Formula & Case & Functional & Remark & n_s(defect) − n_s(no defect) within the same atom's sphere \\
\hline
amorphous InGaZnO4 (cooled at 270 K/ps) & In atom (with a share of the trapped electrons; neighbours O at 2.11, 2.19, 2.23 and 2.33 Å; nearest metal Ga at 2.85 Å; 2.25 Å from the defect) at an O vacancy (charge 0; the missing O was bonded to 2 In, 1 Ga and 1 Zn; nearest metals Ga at 1.5 Å, Zn at 2.2 Å, In at 2.3 Å, In at 2.8 Å and Ga at 3.3 Å) & r2SCAN & a learned potential made the glass & 0.09 \\